Calculated properties

crystal & case & functional & remark & result \\
\hline
clean TiN(100) & reaction [C2H5S]* + MoCl5 → Cl* + [C2H5S]MoCl4* at a full inhibitor layer of diethyl disulfide (bound by Et2S2 → 2 C2H5S*; 2.8 per nm²), less one molecule per cell,, supercell area of 1.78 nm² & optB88-vdW//r2SCAN+rVV10 & not checked against measurements; in the adsorbed product the ligand only bridges to the surface & reaction energy from the separated reactants to the adsorbed products -3.48 eV \\
amorphous HfO$_2$ surface with an OH density of 6.7 nm⁻² & reaction O-H* + HfCl4 → O-HfCl3* + HCl at a full inhibitor layer of methanethiol (bound by MeSH + OH* → CH3S* + H2O; 3.3 per nm²), less one molecule per cell,, supercell area of 1.19 nm² & optB88-vdW//r2SCAN+rVV10 & not checked against measurements; one patch of a glass that a learned potential made & reaction energy including product desorption, relative to the separated reactants -0.56 eV \\
H-passivated Si(110) with a single H bonded to every outermost Si atom & reaction Si-H* + HfCl4 → Si-HfCl3* + HCl, supercell area of 1.25 nm² & HSE06-D3(BJ)//r2SCAN+rVV10 & not checked against measurements & reaction energy from the separated reactants to the adsorbed products 1.08 eV; reaction energy including product desorption, relative to the separated reactants 1.30 eV; by-product desorption energy 0.22 eV \\
amorphous MoO3 with 4.1 OH per nm² (a model of molybdenum's native oxide), carrying the product of O-H* + Ru(C6H6)(chd) → O-Ru(C6H6)(chd·H)* & reaction Ru(C6H6)(chd·H)* + H2 → RuH(C6H6)* + chd·H2, supercell area of 1.46 nm² & optB88-vdW//r2SCAN+rVV10 & not checked against measurements; one patch of a glass that a learned potential made; the precursor's own reaction is doubtful & reaction energy from the separated reactants to the adsorbed products 1.16 eV; reaction energy including product desorption, relative to the separated reactants 2.03 eV; ΔE, separated reactants → separated products, annealed surface 1.65 eV; by-product desorption energy 0.87 eV \\
bare (110) face of tungsten & reaction [C7H5O2]* + MoCl5 → Cl* + [C7H5O2]MoCl4* at a full inhibitor layer of benzoic acid (bound by PhCOOH → C7H5O2* + ½ H2; 2.0 per nm²), supercell area of 1.48 nm² & optB88-vdW//r2SCAN+rVV10 & not checked against measurements & reaction energy from the separated reactants to the adsorbed products -1.64 eV \\
Ru(0001), with a full layer of H in fcc hollows & reaction Ru(dmbd)(CO)3 → Ru(CO)3* + dmbd* (Ru(dmbd)(CO)3 = tricarbonyl(2,3-dimethylbutadiene)ruthenium), 1.01 nm² cell & RPBE//r2SCAN+rVV10 & not checked against measurements & reaction energy from the separated reactants to the adsorbed products 1.08 eV \\
Si-H-terminated α-cristobalite SiO$_2$(101) (4.9 groups/nm²) & reaction Si-H* + Ru(PhEt)(Et-chd) → Si-Ru(Et-chd)(PhEt·H)* (Ru(PhEt)(Et-chd) = (1-ethyl-1,4-cyclohexadiene)(ethylbenzene)ruthenium), supercell area of 1.63 nm² & optB88-vdW//r2SCAN+rVV10 & not checked against measurements; the path runs on past a lower product & ΔE$_{rxn}$ (separated reactants → adsorbed products, surface annealed) 0.40 eV \\
model of the native oxide film on cobalt, wurtzite CoO(0001) with bridging OH at a surface density of 5.7 nm⁻² & reaction HfCl4 → HfCl3* + Cl* at a full inhibitor layer of 3-hexyne (bound by hexyne + H* → C6H11*; 2.8 per nm²), supercell area of 1.40 nm² & rev-vdW-DF2//r2SCAN+rVV10 & not checked against measurements; in the adsorbed product the ligand only bridges to the surface; this method nearly closes the oxide's gap & reaction energy from the separated reactants to the adsorbed products -0.42 eV \\
model ruthenium native oxide, disordered RuO$_2$ on Ru(0001), OH density 3.8 per nm² & reaction AlMe3 → AlMe2* + Me* (AlMe3 = trimethylaluminium), supercell area of 1.57 nm² & optB88-vdW//r2SCAN+rVV10 & not checked against measurements; its electronic state is in doubt; one patch of a glass that a learned potential made & reaction energy from the separated reactants to the adsorbed products -2.31 eV \\
bare (111) face of copper & reaction AlCl3 → AlCl2* + Cl* at a full inhibitor layer of aniline (bound by aniline → C6H6N* + ½ H2; 5.4 per nm²), supercell area of 1.48 nm² & r2SCAN+rVV10 & not checked against measurements; includes a rearrangement of the surface & reaction energy from the separated reactants to the adsorbed products -0.74 eV \\
amorphous Al$_2$O$_3$ surface with an OH density of 7.2 nm⁻² & reaction MoCl5 → MoCl4* + Cl* at a full inhibitor layer of benzoic acid (bound by PhCOOH + OH* → C7H5O2* + H2O; 4.5 per nm²), less one molecule per cell,, supercell area of 1.11 nm² & optB88-vdW//r2SCAN+rVV10 & not checked against measurements; a product has no bond to the surface, and might desorb; a surface atom is drawn up, over an unknown barrier; one patch of a glass that a learned potential made; the slab has a lower form & reaction energy from the separated reactants to the adsorbed products -1.19 eV \\
bare Mo(110) & reaction C5H9O* + H2 → C5H10O + H* at a full inhibitor layer of pivalic acid (bound by tBuCOOH → C5H9O* + O* + ½ H2; 2.6 per nm²), 1.54 nm² cell & r2SCAN+rVV10 & this method missed its lab check on layers' densities and losses & reaction energy from the separated reactants to the adsorbed products -0.58 eV; reaction energy including product desorption, relative to the separated reactants 1.87 eV; ΔE, separated reactants → separated products, annealed surface 1.71 eV; by-product desorption energy 2.44 eV \\
a-Si$_3$N$_4$ with 4.3 F/nm² and 4.3 NH/nm² & reaction F* + Hf(OtBu)4 → OtBu* + HfF(OtBu)3 (Hf(OtBu)4 = tetrakis(tert-butoxo)hafnium), supercell area of 1.16 nm² & r2SCAN+rVV10 & not checked against measurements; its edge-sharing tetrahedra may be unusually reactive; one patch of a glass that a learned potential made; the slab has a lower form & reaction energy from the separated reactants to the adsorbed products -1.72 eV; reaction energy including product desorption, relative to the separated reactants -0.30 eV; by-product desorption energy 1.42 eV \\